Calculated properties

vdW-DF2 run on Pb7O7BBr3 (C2/c) finished: ΔH_f = -1.53 eV/atom
revPBE run on α-Bi2O2(SeO3) (Aem2) finished: ΔH_f = -0.99 eV/atom; vs experimental value: formation enthalpy -959.49 kJ/mol (298.15 K, determinations scatter widely, none recommended, calorimetry)
PBE0 run on Ba2ZnSi2O7 (C2/c) finished: ΔH_f = -2.88 eV/atom
r2SCAN run on Re3B (Cmcm) finished: ΔH_f = -0.23 eV/atom
rev-vdW-DF2 run on NbN (Fm-3m) finished: ΔH_f = -1.16 eV/atom; vs experimental value: NbN (phase not stated): formation enthalpy -59 kcal/mol (298 K)
r2SCAN+D3 run on rocksalt CrN finished: ΔH_f = -0.91 eV/atom; vs experimental value: formation enthalpy -123.1 kJ/mol (298 K)
revPBE run on rhombohedral CsGeBr3 (R3m) (remark: it relaxed far from the starting structure) finished: ΔH_f = -1.14 eV/atom
PET-OMATPES (a learned potential that was trained on r2SCAN), at its own relaxed structure and not DFT's run on WCl4 (C2/m) finished: ΔH_f = -1.05 eV/atom; vs experimental value: formation enthalpy -443 kJ/mol (298 K)